formula, symmetry, method, remark, ΔE_mix vs. P4/mmm La5Ag4Cu and P4/mmm La5Ag4Zn [meV/atom]
tetragonal Ag8CuLa10Zn, "I4/mmm, No. 139", HSE06, doubtful: it includes the strain energy of another functional's geometry, 3.088